First-principles data

Crystal  Space group  System  Theory  Result
NaAlI4  I-4, No. 82  (100)-oriented surface, 10.7 Å film  DFT (PBEsol)  ionization energy 6.43 eV
Mo3ReS6Se2  Imm2, No. 44  vanadium substitutional on molybdenum (next to 6 S), 1 in 6  HISS  near-Fermi-level density of states (DOS, window half-width ≈ 0.4 eV) 0.103 states/eV per atom
Y3Zn4Al7  C2/m  Mg substituting for Zn (9-fold site), 1 in 12  DFT-LDA  near-Fermi-level density of states (DOS, window half-width ≈ 0.4 eV) 0.364 states/eV per atom
RbGeO6I  P312  (11-20) surface, 7.6 Å film  hybrid DFT (HSE06)  computed direct gap Eg,dir 2.836 eV